[GGA-PBEsol] ZrMoN (Pmn2₁, orthorhombic): lowest zone-center optical phonon frequency (negative if imaginary) = 127.5 1/cm, e-ph coupling constant = 0.504, electron mean free path (EMFP) at room temperature = 3.992 nm
[LDA (VWN)] Mg₂FeH₆ (Fm3̄m, cubic), under an applied pressure of 20 GPa: theoretical energy band gap = 1.86 eV
[r²SCAN] Sn₂PbSiO₈ (Cmmm, orthorhombic): v_t (polycrystal) = 3.714 km/s, elastic Debye temperature θ_D = 548.9 K
[r2SCAN+SOC] BaTaNbO₆ (Cm, monoclinic), uniaxial [001] strain of +1.5%: theoretical energy band gap = 4.11 eV
[PET-OMat-S (machine-learned potential)] Cu3Ge (Pm-3m): volume per atom = 12.8 Å^3/atom
[rMGGAC] NaPbIrH₆ (P3m1, trigonal): harmonic mean of the directional hole effective masses = 1.248 mₑ
[rVV10] Y₂Cl₂I₃Br (P1, triclinic): harmonic mean of the directional hole effective masses = 1.090 mₑ, isotropic shear modulus μ (Hill approximation) = 4.98 GPa, aggregate Young's modulus Y (VRH) = 13.03 GPa, highest phonon frequency at q = 0 for the cell used in the calculation = 248.9 1/cm, energy of mixing ΔE_mix (reference states: YClBr₂ and YClI₂, both in space group C2/m) = 1.713 meV atom⁻¹, ν_H = 0.308
[optPBE-vdW] SnMoSe4 (Cm): volume per atom = 24.7 Å^3/atom
[SCAN] NaHS (I4mm): volume per atom = 18.4 Å^3/atom
[HSE] D022 TaNi₃ (I4/mmm, tetragonal), biaxially strained by -3.6% in the (001) plane, cell otherwise fixed: mean density of states in a window of roughly ±0.2 eV centred on E_F = 0.233 states/eV per atom, average Fermi velocity = 6.724 10⁵ m/s, energy relative to the unstrained structure = 59.18 meV atom⁻¹, mean in-plane normal stress in the tension-positive convention = -24.08 GPa
[GGA-PBEsol] Sr3SSe2 (P-3m1): elastic modulus C13 = 32.65 GPa, elastic modulus C33 = 78.39 GPa, elastic modulus C44 = 39.58 GPa, ν_H = 0.235, isotropic aggregate V_P = 4.512 km/s, v_t (polycrystal) = 2.656 km/s
[HSE06+D3] HfZrS₄ (P2/m, monoclinic), uniaxial [010] strain of -1%: lattice parameter a = 6.314 Å, b-axis lattice constant = 3.603 Å, unit-cell edge length c = 12.33 Å, density ρ = 4.780 g/cm^3, mean nearest-neighbour (NN) spacing = 2.534 Å, distance from zirconium to the closest atom in its first coordination shell = 2.547 Å
[BEEF-vdW] Nb10PbSi (C2/m): mean density of states in a window of roughly ±0.4 eV centred on E_F = 0.923 states/eV per atom
[MS1] ZnZr₃ (Pmm2, orthorhombic): average Fermi velocity = 2.212 10⁵ m/s
[HSE] CsBeAs (P6̄m2, hexagonal) (remark: doubtful): harmonic mean of the directional hole effective masses = 0.370 mₑ
[HSEsol] Cu3Au-type PtCu₃: volume per atom = 12.4 Å^3/atom